First-principles data

TlSnF3 (R3m, rhombohedral) | r2SCAN with spin-orbit coupling | Rashba parameter at the VBM (r2SCAN): 0.11 eV Å | valley splitting energy at the top of the valence band with the r2SCAN meta-GGA: 0.000 meV
LiCa2N (P-3m1, trigonal) | r2SCAN | ρ: 1.70 g/cm3 | cohesive energy: 3.28 eV per atom | density of states at the Fermi level: 0.344 per eV per atom
PrRh2Hg2Tl5 (Amm2, orthorhombic) | r2SCAN+rVV10 | ρ: 12.90 g/cm3 | density of states at the Fermi level: 0.589 per eV per atom
potassium ditelluride (Immm, orthorhombic) | r2SCAN+rVV10 | net magnetic moment μ: 0.00 Bohr magnetons per atom
Zr2Al (I4/mmm, tetragonal) | PBE | mean atomic volume: 20.8 Å^3/atom
La3B2N3 (P2/m, monoclinic) | r2SCAN | ρ: 6.27 g/cm3 | density of states at the Fermi level: 0.20 per eV per atom
Na2LiNdBi2 (P3m1) | r2SCAN+rVV10 (remark: 4f moments left out) | net magnetic moment μ: 0.00 Bohr magnetons per atom
Be2P2Se6 (R-3, rhombohedral) | r2SCAN+rVV10 | minimum interband spacing to the next-higher band over near-edge electron states: 0.27 eV | minimum splitting between the top two valence bands near the VBM: 0.47 eV | avg. intralayer hole eff. mass: 0.38 m_0
LiRhIn2 (Fm-3m, cubic) | r2SCAN+rVV10 | net magnetic moment μ: 0.00 Bohr magnetons per atom
lanthanum bismuthide (Fm-3m, cubic) | PBEsol | ρ: 8.20 g/cm3 | density of states at the Fermi level: 0.14 per eV per atom
InGa2Se2S (Cm, monoclinic) | r2SCAN+rVV10 | mean atomic volume: 25.2 Å^3/atom
CdGaAsS (R3m) | r2SCAN | mean atomic volume: 23.9 Å^3/atom
lithium tetrahydridogallate (I-4, tetragonal) | HSE06 | theoretical E_gap: 6.03 eV
Li2PtH2 (I4/mmm, tetragonal) | r2SCAN | phonon-limited resistivity along the most conductive direction at 300 K: 2.67 μΩ-cm | ratio of the largest to the smallest principal resistivity: 42.35 | electrical resistivity due to phonon scattering at 77 K, calculated with Ziman's formula and the r2SCAN functional: 0.71 μΩ-cm | temperature coefficient of the phonon-limited resistivity at 300 K in r2SCAN: 0.45 % per K | Drude momentum relaxation time at T = 300 K calculated with r²SCAN: 49.5 fs | r2SCAN plasma frequency: 4.42 eV
ZrSn2O6 (P-31m, trigonal) | r2SCAN | net magnetic moment μ: 0.00 Bohr magnetons per atom
LuOI (P4/nmm) | r2SCAN+D4 | minimum splitting between the top two valence bands near the VBM: 0.00 eV | hole effective mass in the lightest direction: 0.46 m_0 | effective hole mass m_h* along the direction of largest mass: 6.07 m_0 | energy separation to the next band at the valence band maximum: 0.17 eV | avg. intralayer hole eff. mass: 0.46 m_0